First-principles data

Within r²SCAN, Pd2EuLa (Amm2) is found to have a spontaneous magnetization of 0.83 T and a spin polarisation at the Fermi level of 33 %. Within r²SCAN+U, WCeCa2O6 (R-3) is found to have a spontaneous magnetization of 0.17 T. Within r²SCAN, Rh6Fe5Mn (Cmmm) is found to have a spontaneous magnetization of 1.95 T and a spin polarisation at the Fermi level of -67 %. Within r²SCAN+rVV10, MnTeS (P2/m) is found to have a spontaneous magnetization of 0.56 T and a spin polarisation at the Fermi level of 65 %. Within r²SCAN+U, Mo10Rb3O30 (C2/m) is found to have a spontaneous magnetization of 0.018 T. ZrInRa2O6 (Fm-3m) was studied in r²SCAN, where its spontaneous magnetization equals 0.075 T and its spin polarisation at the Fermi level equals -100 %. Within r²SCAN+U, Mn3CoO8 (P63mc) is found to have a spontaneous magnetization of 0.79 T. Li2CaPuCl8 (P-1) was studied in r²SCAN+U, where its spontaneous magnetization equals 0.14 T. Within r²SCAN, TaZnSr2O6 (C2/m) is found to have a spontaneous magnetization of 0.092 T and a spin polarisation at the Fermi level of -87 %. Within r²SCAN+U, CrK2RbF6 (P21/c) is found to have a spontaneous magnetization of 0.20 T. Within r²SCAN, TaNbFe4 (F-43m) is found to have a spontaneous magnetization of 1.25 T and a spin polarisation at the Fermi level of 45 %. FeScBC (P4/nmm) was studied in r²SCAN, where its spontaneous magnetization equals 0.53 T and its spin polarisation at the Fermi level equals -38 %. IrZr3 (I-42m) was studied in r²SCAN, where its spontaneous magnetization equals 0.034 T and its spin polarisation at the Fermi level equals 8 %. Within r²SCAN, AuRh2Ti3 (P4/mmm) is found to have a spontaneous magnetization of 0.23 T and a spin polarisation at the Fermi level of 2 %. Within r²SCAN, Rh5CoFe6 (Immm) is found to have a spontaneous magnetization of 1.99 T and a spin polarisation at the Fermi level of -77 %. Within r²SCAN+rVV10, PuBr2Cl6 (C2/c) is found to have a spontaneous magnetization of 0.17 T.